As measured, Cu2ZnSiSe4 (orthorhombic, wurtzite-derived, Pmn21) has a band gap of 2.2 eV. copper zinc silicon selenide (space group I-42m) was studied in HISS, where its calculated electronic band gap at the HISS level equals 2.04 eV and its calculated smallest vertical gap relative to the band gap Eg, both from HISS equals 0.00 eV.